{"formula": "adsorbed AlFI2 on Al-terminated Al3Ti(110)", "xc": "rev-vdW-DF2", "shortest interfacial Al–Ti bond, adsorbate Al to surface Ti [Å]": 2.68, "shortest Al_ads–Al_surf distance [Å]": 2.76, "shortest interfacial F–Al bond, adsorbate F to surface Al [Å]": 1.89, "shortest interfacial I–Al bond, adsorbate I to surface Al [Å]": 2.88, "Al-F bond length of the adsorbed species [Å]": 1.87, "maximum Al-I bond length within the adsorbate [Å]": 2.70}